According to HSE06 hybrid DFT, YFe4Sn6 (I-42m) has a density of states within about 0.4 eV of the Fermi level of 0.341 states/eV per atom, a spin polarisation near the Fermi level of 10.07 % and a largest spin moment on one atom of 2.797 μB. At the r2SCAN+rVV10 level, Cd replacing Mg (Cd_Mg) in hexagonal Mg1 N1 Y2 (P6_3/mmc) (1-in-8 replacement) (remark: doubtful: it includes the strain energy of another functional's geometry) shows a substitution energy of -0.35 eV. At the MACE-MPA-0+D3(BJ) (machine-learned potential) level, orthorhombic Hf1 O8 Si1 Sn2 (Immm) (remark: without LO-TO splitting) shows a highest zone-center phonon of 829 cm-1. At the PBEsol+D3 level, Sb substituting for Cd in Mg2CdZnSe4 (P3m1) (1 in 4) (remark: doubtful: the moment doesn't fit the electron count, so bands are partly filled on this k-mesh) shows a net spin moment of the cell of 0.695 μB and a largest spin moment on one atom of 0.184 μB. At the HSE06 hybrid DFT level, Bi replacing Sb (Bi_Sb) in rhombohedral C1 Sb1 Ti6 (R-3) (1-in-4 replacement) shows a substitution energy of 1.04 eV. At the r2SCAN meta-GGA level, the hexagonal Al1 Ru1 Zr1 (10-10) surface (P-62m) (8.4 Å thick) shows a mean distance to the nearest neighbour of 2.558 Å, a distance between the film's outermost nuclei of 6.553 Å and a shortest distance between two atoms of 2.524 Å. According to r2SCAN+rVV10, a neutral missing Al atom (v_Al) (site 2 of 3) in monoclinic Al3 Co1 Ni3 Pt1 (Pm) (24-atom simulation cell, with respect to the elemental phases) has a formation energy of 3.27 eV. According to PBEsol+SOC, Co replacing Mn (Co_Mn) in cubic Mn1 Ru2 Sb1 (Fm-3m) (1-in-8 replacement) has a density of states within about 0.4 eV of the Fermi level of 0.667 states/eV per atom, a net spin moment of the cell of 30.29 μB, a largest spin moment on one atom of 3.451 μB and a largest orbital moment on one atom, in size of 0.148 μB. According to r2SCAN meta-GGA, a neutral Pd vacancy in ZrCo4Pd (F-43m) (24-atom cell, from the pure elements) has a formation energy of 2.45 eV. According to PET-OMat-S (machine-learned potential), Fe replacing Mn (Fe_Mn) in cubic Al1 Hf1 Mn4 (F-43m) (1-in-16 replacement) has a substitution energy of 0.02 eV. At the r2SCAN meta-GGA level, the hexagonal close-packed nickel (11-20) surface (7.3 Å thick) shows a magnetic moment of 0.75 μB/atom. At the GGA-PBEsol level, monoclinic Br2 Hf15 Te10 (Cm) (near configuration) (remark: doubtful) shows an interaction energy of the pair (negative for attraction) of 0.038 eV. At the HISS level, the monoclinic As2 Ba1 Mn1 O8 (100) surface (C2/m) (4.0 Å thick) (remark: not the ground state) shows an ionization potential of 7.93 eV. At the GGA-PBEsol level, the tetragonal Ir1 Ru1 Si2 Sr1 (100) surface (I-4m2) (12.5 Å thick) shows a work function of 4.05 eV. At the HSE06+D3(BJ) level, monoclinic Hf1 Se8 Ta1 Ti1 Zr1 (P2/m) shows a calculated band gap of 0.00 eV. According to HSE03, a neutral In-on-Ag antisite (In_Ag) in tetragonal Ag1 Ca2 In5 (I4/mmm) (32-atom supercell) has a density of states within about 0.4 eV of the Fermi level of 0.408 states/eV per atom.